Computed values

| Compound | Symmetry | Case | Theory | Result |
|---|---|---|---|---|
| Ta6W5Al | C2/m | - | r²SCAN | N(E) within ~0.4 eV of E_F 0.655 states/eV per atom |
| Hf3VZn8 | Cm | Al substituting for Zn (site 2 of 4), 1 in 24 | BEEF-vdW | N(E) within ~0.4 eV of E_F 0.664 states/eV per atom; spin polarization near E_F -17.85 %; net magnetic moment of the simulation cell (spin only) 5.107 μB; max. atomic spin moment m_s 2.021 μB |
| Al2RhZr | P4/mmm | - | HISS | N(E) within ~0.4 eV of E_F 0.415 states/eV per atom |
| Sc2Y3 | R-3m | - | GGA-PBEsol | N(E) within ~0.4 eV of E_F 1.591 states/eV per atom |
| NiCo2Hf3Si3 | P3m1 | neutral silicon self-interstitial (Si(i)), 36 atoms per supercell | r2SCAN+rVV10 | N(E) within ~0.4 eV of E_F 0.486 states/eV per atom |
| Mo3W6Nb2 | C2/m | - | DFT-LDA | N(E) within ~0.4 eV of E_F 0.510 states/eV per atom |
| alpha-SnO | P4/nmm | - | r²SCAN | N(E) within ~0.4 eV of E_F 0.035 states/eV per atom |
| HfCo2Si2 | I4/mmm | substitutional antimony impurity at the silicon site (Sb(Si)), 1 of 10 replaced | r2SCAN+SOC | N(E) within ~0.4 eV of E_F 0.525 states/eV per atom |
| RuZrBa2O6 | I4/mmm | substitutional nitrogen impurity at the oxygen site (N(O)), 1 of 18 replaced | r²SCAN | N(E) within ~0.4 eV of E_F 0.211 states/eV per atom; spin polarization near E_F -80.80 %; net magnetic moment of the simulation cell (spin only) 7 μB; max. atomic spin moment m_s 1.329 μB |
| 1T-TiS2 | P-3m1 | Sn substituting for Ti, 1 in 9 | rVV10 | N(E) within ~0.4 eV of E_F 0.221 states/eV per atom |
| WTa2ZrC4 | I-4m2 | neutral tungsten vacancy (V(W)), 32 atoms per supercell | vdW-DF-cx | N(E) within ~0.4 eV of E_F 0.309 states/eV per atom |
| AlGaTi | I4_1/amd | neutral titanium antisite on the gallium site (Ti(Ga)), 24 atoms per supercell | r2SCAN+D3(BJ) | N(E) within ~0.4 eV of E_F 0.476 states/eV per atom |
| Co3Si | P6_3/mmc | substitutional indium impurity at the cobalt site (In(Co)), 1 of 18 replaced | HSE | N(E) within ~0.4 eV of E_F 0.416 states/eV per atom |
| PtFeTa4 | P4/mcc | - | BEEF-vdW | N(E) within ~0.4 eV of E_F 0.938 states/eV per atom |
| B2 RuAl | Pm-3m | - | r²SCAN | N(E) within ~0.4 eV of E_F 0.729 states/eV per atom |
| TaZrHf2S8 | P2/m | neutral zirconium antisite on the hafnium site (Zr(Hf)) (site 1 of 2), 24 atoms per supercell | r²SCAN | N(E) within ~0.4 eV of E_F 0.279 states/eV per atom |
| ZrMoAl6 | P4/mmm | Y substituting for Zr, 1 in 4 | r2SCAN+SOC | N(E) within ~0.4 eV of E_F 0.331 states/eV per atom |
| InHf4MgC2 | P-6m2 | - | r2SCAN+SOC | N(E) within ~0.4 eV of E_F 0.420 states/eV per atom |
| CrMoSc2 | P4mm | neutral chromium vacancy (V(Cr)), 32 atoms per supercell | r2SCAN+rVV10 | N(E) within ~0.4 eV of E_F 0.970 states/eV per atom |
| Y8SiAs4S3 | R-3m | neutral sulfur antisite on the arsenic site (S(As)) (site 1 of 2), 32 atoms per supercell | WC | N(E) within ~0.4 eV of E_F 0.269 states/eV per atom |
| Hf4GeC2P | P-6m2 | B substituting for C, 1 in 8 | SG4 | N(E) within ~0.4 eV of E_F 0.322 states/eV per atom |
| Pt5RhY2 | Pbam | neutral platinum vacancy (V(Pt)) (site 2 of 3), 32 atoms per supercell | GGA-PBEsol | N(E) within ~0.4 eV of E_F 0.757 states/eV per atom |
| FeIr2 | P21/m | neutral O interstitial, 24-atom cell | HSE12 | N(E) within ~0.4 eV of E_F 0.449 states/eV per atom; spin polarization near E_F -4.82 %; net magnetic moment of the simulation cell (spin only) 1.891 μB; max. atomic spin moment m_s 3.618 μB |
| Ta2Si | I4/mcm | substitutional magnesium impurity at the silicon site (Mg(Si)), 1 of 8 replaced | r2SCAN-L | N(E) within ~0.4 eV of E_F 0.601 states/eV per atom |
| Fe5Co6Al | C2/m | - | r²SCAN | N(E) within ~0.4 eV of E_F 0.279 states/eV per atom; spin polarization near E_F 2.11 %; max. atomic spin moment m_s 3.103 μB |
| CdSiAs2 | P-4m2 | - | GGA-PBEsol | N(E) within ~0.4 eV of E_F 0.166 states/eV per atom |
| VMo3S5Se3 | P3m1 | - | HSE06+D3(BJ) | N(E) within ~0.4 eV of E_F 0.045 states/eV per atom; spin polarization near E_F 9.41 %; max. atomic spin moment m_s 1.125 μB |
| HfWRuC | P-6m2 | neutral H interstitial, 32-atom cell | HSE | N(E) within ~0.4 eV of E_F 0.375 states/eV per atom |
| AgIn | P6/mmm | Au substituting for Ag, 1 in 18 | SG4 | N(E) within ~0.4 eV of E_F 0.362 states/eV per atom |
| Zr6C5O | C2/m | - | HSE | N(E) within ~0.4 eV of E_F 0.190 states/eV per atom |
| Cu2Pd2Ag4Fe | Cm | - | GGA-PBEsol | N(E) within ~0.4 eV of E_F 0.635 states/eV per atom; spin polarization near E_F -56.63 %; max. atomic spin moment m_s 3.075 μB; mixing energy relative to FePd6Cu2 and FeAg6Cu2 in the Fmmm structure -24.66 meV/atom |
| InSc4S2 | Cmcm | neutral scandium vacancy (V(Sc)) (10-fold site), 28 atoms per supercell | AM05 | N(E) within ~0.4 eV of E_F 0.676 states/eV per atom |